PBEsol on HSE06 geometries run on aluminum nitride, complex of zirconium substituting for aluminum and scandium substituting for aluminum, charge 0, spin 1/2, about C1 symmetry, nucleus: Al with 4 N at 1.84 to 1.91 Å, 5.35 Å from the atom with the most spin finished: ²⁷Al quadrupolar coupling constant = 2.94 MHz, atomic spin population (Voronoi partitioning) = 0.005 electrons